| Compound | Symmetry | Case | Method | Remark | Result |
|---|---|---|---|---|---|
| Pca2_1 Hf$_{0.5}$Zr$_{0.5}$O$_{2}$ (001) slab in vacuum (6 cation layers) | - | polar axis c, Hf and Zr in alternate planes, 1×2 cell, with 2 × (OH⁻ added on the positive face and H⁺ added on the negative face), doped with 1 N for O and 1 F for O per 53 Å² cell, dopants in the outermost cation layer at the polarization's negative face | r²SCAN on r²SCAN+rVV10 geometries | not checked against measurements; sensitive to the arrangement of H | change on doping in the vacuum-level step (polarization's positive face minus polarization's negative face) -0.85 eV |
| a single W adatom on two layers of pseudomorphic Cu on Rh(111) | - | - | PBEsol | the same calculation in r2SCAN+rVV10 missed its lab check on metal adatoms; a lower site may have been missed; the adatom is metastable, as it's lower once it enters or rearranges the surface; it's partly embedded in the top layer; functionals disagree on its spin; the added element's arrangement is assumed | adsorption energy from the free atom (negative if bound) -4.185 eV |
| orthorhombic molybdenum hemicarbide | Pbcn, No. 60 | O$_{\mathrm{i}}$, at 1 bar O$_{2}$, assuming no compound formation | r2SCAN | not checked against measurements; the lowest interstitial has a host atom off its site, which may take a high barrier to reach; in the undisturbed crystal it would dissolve less, bind to vacancies more strongly and perhaps move faster; beyond the dilute limit, so only a formal value | log10 of the solubility in O atoms per host atom (100 °C) 0.7; log10 of the solubility in O atoms per host atom (400 °C) -1.8 |
| bilayer of ZrSSe (Se-Zr-S from the bottom) on ZrSSe (S-Zr-Se from the bottom) in AbC CbA stacking | - | stacking listed bottom to top, anions in uppercase | optB86b-vdW | not checked against measurements; sensitive to the choice of valence shells | energy relative to AbC AcB stacking 72.07 meV per unit cell; interlayer spacing between the facing atomic planes 3.607 Å |